Crystal & Space group & Theory & Remark & Magnetization M [μB per atom] \\
\hline
LuCoS & F-43m & DFT-PBE & - & 0.00 \\
monoclinic GdTi₃Te₆ & C2/m & r2SCAN+rVV10 & - & 0.00 \\
CrTa3O6 & P6322 & DFT-PBE & - & 0.00 \\
monoclinic TmCuTeS & P2₁/c & DFT-r2SCAN & 4f moments left out & 0.00 \\
ScRe4Al8 & I4/mmm & DFT-r2SCAN & - & 0.00 \\
triclinic Li₂Mn₃F₈ & P1̄ & r2SCAN+U & the magnetic order is undecided & 0.38 \\
tetragonal SrIrSi₃ & I4mm & DFT-r2SCAN & - & 0.00 \\
triclinic SnP₂SeS₅ & P1 & HSE06+D3 & - & 0.00 \\
rhombohedral CsMnPO₄ & R3̄ & r2SCAN+U & - & 0.00 \\
cubic Rb₂AgFeCl₆ & Fm3̄m & r2SCAN+rVV10 & - & 0.00 \\
trigonal (H₃O)₂ThBr₆ & P321 & r2SCAN+rVV10 & - & 0.00 \\
MnNi2 & Pnma & DFT-r2SCAN & the magnetic order is undecided & 1.69 \\
NaH & Fm-3m & DFT-PBE & - & 0.00 \\
rhombohedral NaLi₂Zn₃P₃ & R3m & DFT-r2SCAN & - & 0.00 \\
CdI2-type HfSe₂ & - & r2SCAN+rVV10 & - & 0.00 \\
TaW2Ga & Fm-3m & DFT-r2SCAN & - & 0.00 \\